First-principles data

Compound	Space group	Method	Result
LuTlS2	R-3m	PBEsol	Voigt–Reuss–Hill shear modulus 31.38 GPa; polycrystalline Young's modulus (Hill) 78.76 GPa; stiffness matrix element C11 96.46 GPa; stiffness matrix element C12 25.97 GPa; stiffness matrix element C13 34.51 GPa
Sr2CaPbS4	P2/m	PET-OMAD-S (machine-learned potential)	Voigt–Reuss–Hill shear modulus 31.80 GPa; polycrystalline Young's modulus (Hill) 79.68 GPa; ν (Hill average) 0.253; longitudinal acoustic velocity (polycrystalline average) 4.625 km/s; transverse sound velocity v_t of the polycrystalline aggregate 2.660 km/s; Debye temperature from elastic constants 299.1 K